Formula; Symmetry; Case; Functional; Remark; Surface energy [J/m^2]
ordered SnS₀.₄Se₀.₆(112̄0) surface; R3̄m, no. 166; 8.4 Å film; PW91; doubtful: it includes the strain energy of another functional's geometry; 0.17
Cd₂HgS₂Se(112̄0) surface; P3m1, no. 156; 6.4 Å film; BLYP; doubtful: it includes the strain energy of another functional's geometry; 0.29